We ran EAM (force field) on NiCo8PdCu (#8) and found that its volume is 11.6 Å³/atom.
When a neutral I vacancy (site 2 of 2) in CuFeI4 (C2) (36-atom cell) is calculated with DFT-r2SCAN, the net spin moment of the cell is 1 μB and the largest spin moment on one atom is 3.552 μB.
We ran optB88-vdW on a neutral Ir-on-V antisite in VWIr2 (P4/mmm) (32-atom cell) and found that its density of states within about 0.4 eV of the Fermi level is 0.729 states/eV per atom.
We ran DFT-r2SCAN on the neutral point defect Si(i) in CoHfSi (#62) (24-atom cell) and found that its largest shift of a host atom is 1.311 Å.